DFT results

Compound	Symmetry	System	Functional	Remark	Result
monoclinic HfO₂	-	Hᵢ–S_O center, net charge -1, oxygen site of coordination number 3, defect symmetry C1	HSE06 at r2SCAN's lattice	-	length of the shortest H–Hf bond at the defect center 1.914 Å
Mo(110) (clean surface)	-	reaction MoCl5 → MoCl4* + Cl* at a full inhibitor layer of CF3COOH (bound by CF3COOH → C2OF3* + O* + ½ H2; 3.9 per nm²), A = 1.54 nm², P = 10 Pa	transition-state theory on r2SCAN+rVV10	not checked against measurements; a product has no bond to the surface, and might desorb; from a constrained structure, not a true saddle; the inhibitors move aside, over an unknown barrier; the product can fall back, so it assumes a further step that takes 1 s; with estimated vibrations	common logarithm of the net per-site reaction rate in s⁻¹ at 250 °C, competition from other reactions ignored 1.9; common logarithm of the net per-site reaction rate in s⁻¹ at 400 °C, competition from other reactions ignored -1.7; common logarithm of the net per-site reaction rate in s⁻¹ at 550 °C, competition from other reactions ignored -4.0
SiH₃Cl on the Si-terminated TiSi₂(111) slab (Strukturbericht C54, initial Cl adatom density 10.3 per nm²)	-	slab area 1.36 × 10⁻¹⁴ cm² per cell	r2SCAN+rVV10//rev-vdW-DF2	the same calculation in rev-vdW-DF2 missed its lab check on clean surfaces; the surface itself rearranges; the layer rearranges into a lower form than its reference; the layer has a lower arrangement that the search missed; may include a further rebuilding of the surface	E_ad (negative = bound) -0.36 eV
electron-impact ion-pair formation from gas-phase SiH₂(NiPr₂) yielding SiH₂⁻ and rearranged NiPr₂⁺	-	-	PBE0-D3(BJ)//ωB97X-D3(BJ)	not checked against measurements	thermochemical threshold at 0 K 6.94 eV
MoSi₂	I4/mmm	isolated [110] wire in vacuum, 1.65 nm in diameter,, 72-atom Mo₂₄Si₄₈ repeat unit	r2SCAN	this method missed its lab check on elements' work functions	work function 4.45 eV
methylated amorphous SiO₂ as a model for SiOCH, with 2.8 Si–CH₃ nm⁻² and 1.4 OH nm⁻²	-	tetrakis(dimethylamido)hafnium adsorbed on a full inhibitor layer of acetic acid (bound by AcOH + OH* → C2H3O2* + H2O; 0.7 per nm²), A = 1.45 nm², P = 10 Pa	transition-state theory on rev-vdW-DF2//r2SCAN+rVV10	not checked against measurements; one patch of a glass that a learned potential made; the slab may have a lower form; with estimated vibrations	log10 θ_eq of the intact molecule at 250 °C, neglecting reactions -9.2
TaN	P-6m2	WC-type structure, in shear on (10-10) along [0001], other stresses relaxed	r2SCAN	-	strain normal to the shear plane at 1.4% shear strain 0.0 %; strain normal to the shear plane at 3.5% shear strain 0.1 %; strain normal to the shear plane at 7% shear strain 0.4 %; strain normal to the shear plane at 10.5% shear strain 1.0 %; strain normal to the shear plane at 12.2% shear strain 1.4 %; strain normal to the shear plane at 14% shear strain 1.8 %
a-C:H with 36 at.% H (modeled as C₉₆H₅₄)	-	one Kr atom, one amorphous cell, at the diffusion path's bottleneck, nearest atom 1.49 Å from its center in the gas-free matrix, minimum penetrant–matrix distance Kr–H 1.94 Å	PBE0-D3(BJ) on r2SCAN+rVV10 geometries	not checked against measurements; the glass is a bond-switching model	permeation barrier (highest point on the lowest-barrier path through the glass, relative to the free gas) 4.13 eV; migration barrier from the lowest-energy site to the highest saddle point on the most favorable path through the glass 4.44 eV
hydrogen-passivated Si₀.₅Ge₀.₅(100)-(2×1) surface with a single H on every dimer atom	-	reaction Ge-H* + AsH3 → Ge-AsH2* + H2, 1.22 nm² of surface per supercell	r2SCAN+rVV10	one random arrangement of the alloy	H-H separation at the saddle point (bond formed in the reaction) 0.90 Å; d_TS(As–Ge) of the bond formed in the reaction 3.04 Å; d_TS(Ge–H) of the bond cleaved in the reaction 1.93 Å; d_TS(As–H) of the bond cleaved in the reaction 1.89 Å; lower bound on the imaginary frequency of the transition state 708 cm⁻¹; zero-point vibrational energy (ZPVE) correction to the transition-state energy vs separated reactants -0.03 eV
the second intermediate in the aqueous cleavage of the Si-Si bond of SiH2(OH)-SiH2OH (a cluster model of silicon) by OH⁻	-	3 further explicit waters, etchant at 1 mol/L, associative path; at this point: with the bond broken and a new group on the center	ωB97M-V/SMD//B3LYP-D4	-	intrinsic atomic orbital partial charge on the central silicon atom 1.36 e; IAO atomic charge on the departing Si atom 0.21 e
gaseous ZrCp	-	name: (cyclopentadienyl)zirconium	binary-encounter-Bethe (BEB) theory on Hartree-Fock orbitals with an ωB97M-V threshold	not checked against measurements; Hartree-Fock's electronic state may differ from DFT's; a ground state's spin is unsure	50 eV total electron ionisation (EI) cross-section 17.4 Å²; 70 eV total electron ionisation (EI) cross-section 17.5 Å²; 100 eV total electron ionisation (EI) cross-section 16.5 Å²; 200 eV total electron ionisation (EI) cross-section 12.6 Å²; 500 eV total electron ionisation (EI) cross-section 7.26 Å²; 1000 eV total electron ionisation (EI) cross-section 4.37 Å²
Ru(0001) (clean surface)	-	(cyclopentadienyl)tris(dimethylamido)hafnium adsorbed on a full inhibitor layer of benzaldehyde (bound by benzaldehyde → C7H5O* + ½ H2; 2.5 per nm²), less one molecule per cell,, 1.57 nm² of surface per supercell	rev-vdW-DF2//r2SCAN+rVV10	not checked against measurements	molecular adsorption energy (negative if bound) -0.98 eV
Si dangling bond back-bonded to three N atoms near the interface of Si₃N₄ on the polar faces of Al₀.₂₅Ga₀.₇₅N	-	1.0 Å into the amorphous Si3N4 from interface 2, the N face, (000-1), of Al0.25Ga0.75N against Si3N4, total charge 0, reaction: Si-H → bare Si + H on a nearby anion	RPBE	one path at one site in one model; a route with other bond changes is lower; not checked against measurements	E_a,fwd 2.68 eV; E_TS − E_FS 1.35 eV
the transition state of the gas-phase ligand exchange SiCl4 + Al(C2H5)3 → SiCl3CH2CH3 + Al(C2H5)2Cl	-	singlet path	ωB97X-D3(BJ)	-	imag. freq. (abs. value) 181 cm⁻¹; Σq_Hirshfeld (atoms of reactant 1) 0.05 e
tetragonal ZrO₂:Ce (P42/nmc, Ce at 12.5% of cations)	-	in-plane lattice fixed to the polar phase's (001) plane at +2% biaxial strain, most stable orientation of this phase, one Zr₂₈Ce₄O₆₄ special quasirandom structure	r2SCAN+rVV10	the tetragonal cell is distorted, and is tetragonal only on average	calculated density 5.943 g/cm³; effective polar-mode frequency 329 cm⁻¹
intermediate in the aqueous cleavage of the B-F bond of [B(OH)2F-F]⁻ by acid hydrolysis with H3O⁺	-	3 further explicit waters, etchant at 1 mol/L, dissociative path; at this point: with the bond broken and nothing in its place	B3LYP-D4/C-PCM	-	internuclear distance of the scissile B–F bond to the leaving group 4.676 Å